Nd2 Ni1 O4 (I4/mmm) (-1% biaxial strain in the (110) plane) was studied in LAK (remark: doubtful: the cells may be in different spin or electronic states, so their differences needn't come from the stated change), where its mean density of states in a window of roughly ±0.2 eV centred on EF equals 0.544 states/eV per atom and its spin polarization near the Fermi level equals 96.80 %. Within DFT-PBEsol, Co2 Ni1 Si2 Ti1 (P2_1/c) (+1.2% shear strain between [100] and [010]) is found to have a mean density of states in a window of roughly ±0.4 eV centred on EF of 0.749 states/eV per atom, an elastic strain energy of 0.514 meV per atom and a shear stress τ of 1.150 GPa. Within AM05, cubic perovskite cesium germanium tribromide is found to have an electron effective mass of 0.10 m0. A 2D form of cobalt(II) chloride (+0.5% uniaxial strain in its plane, at right angles to a shortest lattice vector) was studied in DFT-r2SCAN, where its VBM depth below vacuum equals 6.98 eV. Al1 Ga5 N5 P1 (P3m1) was studied in PET-OMAD-S (machine-learned potential) (remark: without LO-TO splitting), where its maximum zone-center phonon frequency (no LO-TO splitting) equals 750 cm⁻¹. Within DFT (LDA), In1 O6 Sc1 Zn3 (R3m) (on the lattice of Zn3InAlO6) is found to have an orientationally averaged effective hole mass (harmonic average) of 1.298 m0. Within DFT-PBE, Cr1 N2 Ta1 (P-6) is found to have a mean density of states in a window of roughly ±0.4 eV centred on EF of 0.432 states/eV per atom and a spin polarization near the Fermi level of 58.47 %. Cd2 S1 Te1 (R3m) was studied in DFT-PBEsol, where its G_VRH equals 15.00 GPa, its Hill-averaged Young's modulus equals 40.81 GPa, its C11 equals 73.12 GPa, its C12 equals 37.20 GPa, its C13 equals 34.59 GPa and its C33 equals 80.25 GPa. Within PBE+U, Ni2Pb3O8 (C2) is found to have a highest spin magnetic moment among all atomic sites of 1.760 μB. Cu2 Ga1 In1 Se4 (I-4) (+4.5% uniaxial strain along [001]) was studied in PET-OMat-S (machine-learned potential), where its elastic strain energy equals 6.216 meV per atom and its σ (uniaxial, tension positive) equals 1.942 GPa. Within DFT-PBEsol, O12 Si3 Sn2 Ti1 (P2) (-1% biaxial strain in the (100) plane) is found to have an elastic strain energy of 0.464 meV per atom and a mean in-plane stress (negative in compression) of -0.476 GPa. Al2 Ni1 Rh1 (P4/mmm) was studied in DFT (LDA), where its heat of formation equals -0.88 eV atom⁻¹. Within Stillinger-Weber (force field), Zn2SSe (Pmn21) (-0.8% biaxial strain in the (010) plane) is found to have an elastic strain energy of 1.107 meV per atom and a mean in-plane stress (negative in compression) of -1.043 GPa. Within DFT (LDA), Br2 P2 Y2 Zn1 (R3m) is found to have an average volume per atom of 25.6 Å3/atom. Within DFT-PBE, NiAs-type nickel(II) telluride (P6_3/mmc) (-1.5% biaxial strain in the (0001) plane, other dimensions held) (remark: doubtful) is found to have an average Fermi velocity of 5.004 10⁵ m/s. Within DFT (LDA), Ba2 O6 Ta1 Ti1 (P4/mmm) (+2.25% shear strain between [100] and [001]) is found to have a mean density of states in a window of roughly ±0.2 eV centred on EF of 0.228 states/eV per atom.